Calculated properties

Formula, Space group, Method, Remark, Mean atomic volume [A^3/atom]
NbWGe2Si2, C2/m, r2SCAN, -, 14.8
Co3Mn, Pm-3m, PBEsol, doubtful, 10.0